Computed values

crystal	system	measured	theory	mean lattice thermal conductivity κL at 300 K (BTE, machine learning potential) [W/m-K]	lattice contribution to the thermal conductivity at 300 K, maximum over all directions (Boltzmann transport, machine-learnt potential) [W/m-K]	lowest principal lattice thermal conductivity (LTC) at 300 K from a phonon BTE calculation with a machine learning potential (MLP) [W/m-K]	anisotropy factor κ_lat(max)/κ_lat(min) at T = 300 K from the BTE with MLIP force constants	directionally averaged lattice thermal conductivity κL of the isotopically pure crystal at 300 K from the phonon BTE with an ML potential [W/m-K]	average phonon linewidth as a percentage of frequency at 300 K from a BTE calculation with a machine learning potential (MLP) [%]
α-PbO2-type titanium dioxide	temperature: 300	TiO2 (phase not stated): thermal conductivity 9 W/(m K) (approximate value)	Boltzmann equation in PET-MAD (on a structure that the potential relaxed and DFT didn't)	6.60	7.80	5.20	1.52	6.60	3.3